| Crystal | Symmetry | Theory | Formation energy from the elements [eV atom⁻¹] |
|---|---|---|---|
| rhombohedral Na2NbSbO6 | R3, no. 146 | MACE-MPA-0 (machine-learned potential) | -2.15 |